Computed values

Task: estimate the GGA-PBEsol result for a 2D form of Sn$_3$GeS$_4$Se$_4$.
Answer: ionization potential 5.9 eV

Q: What does LDA give for a 2D form of Ge$_2$SeTe (Pmc2$_1$) (2-layer slab) (remark: doubtful: the cells may differ in a second way, such as a distortion that only some of them made, so their differences needn't come from the stated change)?
A: The ionization potential is 4.4 eV.

Task: estimate the GGA-PBEsol result for the (11-20) surface of SrRuOsO$_6$ (P312) (5.3 Å thick film).
Answer: ionization potential 4.1 eV

Q: What does HSE give for the (100) surface of K$_2$S$_3$ (potassium trisulfide) (Cmc2$_1$) (14.3 Å thick film)?
A: The ionization potential is 5.3 eV.

Q: What does HISS give for the (100) surface of LiYS$_2$ (I4$_1$/amd) (10.8 Å thick film)?
A: The ionization potential is 6.3 eV.

Task: estimate the GGA-PBEsol result for the (001) surface of CaGeO3 (C2/c) (5.4 Å film).
Answer: ionization potential 6.0 eV

Task: estimate the vdW-DF2 result for the (100) surface of Ca$_2$CdBi$_2$ (Cmc2$_1$) (9.5 Å thick film).
Answer: ionization potential 4.2 eV

Task: estimate the WC result for a slab cut parallel to the (010) plane of Ba$_3$In$_2$Bi$_4$ (thickness ≈ 7 Å, indices referred to the ordered cell).
Answer: ionization potential 3.4 eV